Calculated properties

DFT-HSE06 gives monoclinic Cr1 F5 Mn1 (space group C2/c) a calculated band-gap energy of 4.10 eV.

DFT-r2SCAN predicts that tetragonal Hf1 Nb1 Ni4 Si4 (space group P4/mmm) has a net spin moment of 0.00 Bohr magnetons per atom.

r²SCAN+U predicts that Ba2NdFeO5 (space group P21/m) (remark: 4f moments left out) has a site magnetic moment (max.) of 3.70 μ_B, a net magnetization of 0.00 T and an energy change from FM to the most stable non-FM ordering of -3.2 meV per magnetic atom.

DFT-HSE06 gives trigonal Ba2 H6 Mg1 (space group P-3m1) a calculated band-gap energy of 3.88 eV.

PBE force theorem, mean field gives MnCo3N (space group Pm-3m) (transition: Curie) a T_C (MFA, magnetic force theorem) of 1200 K.

r²SCAN+U predicts that orthorhombic Ba1 Co1 F4 (space group Cmc21) has a net spin moment of 0.00 Bohr magnetons per atom.

DFT-PBE gives orthorhombic Cl2 I2 Zr1 (space group Cmmm) a net spin moment of 0.00 Bohr magnetons per atom.

r²SCAN+U gives Li10Ni27Sn3O40 (space group P1) an enthalpy of formation of -1.48 eV/atom.

DFT-r2SCAN gives CaAuGa3 (space group I4mm) a density ρ of 7.49 g/cm³, a signed distance to the hull of all other phases (positive above) of -23 meV/atom, a cohesive energy per atom of 3.36 eV/atom and an electronic density of states at the Fermi level N(E_F) of 0.33 per eV per atom.

DFT-r2SCAN predicts that tetragonal Fe2 Ni1 Pt1 (space group P4/mmm) has a net spin moment of 1.78 Bohr magnetons per atom.

r²SCAN+rVV10 gives monoclinic Mn2 O3 (space group C2/c) an enthalpy of formation of -2.10 eV/atom. As measured, Mn2 O3 (phase not stated) has a formation enthalpy of -228.4 kcal/mol (single crystal, 298 K).

DFT-r2SCAN gives orthorhombic C1 Co2 Mn1 (space group Cmcm) a net spin moment of 0.00 Bohr magnetons per atom.

DFT-r2SCAN gives trigonal Fe1 Pd3 S6 Tl2 (space group P-3m1) a current spin polarization along the optimal direction of 0.0 %, a largest altermagnetic splitting between spin-up and spin-down bands of 0.00 eV and an average AM spin splitting of 0.000 eV.

DFT-r2SCAN gives orthorhombic K1 Mn1 Na1 O2 (space group Cccm) an enthalpy of formation of -1.64 eV/atom.

r²SCAN+U predicts that triclinic Co2 Li5 Mn1 O8 (space group P-1) has a density ρ of 4.30 g/cm³ and a signed distance to the hull of all other phases (positive above) of 24 meV/atom.

HSE06+D3 predicts that Gd2CBr2 (space group P-3m1) has a calculated band-gap energy of 0.91 eV.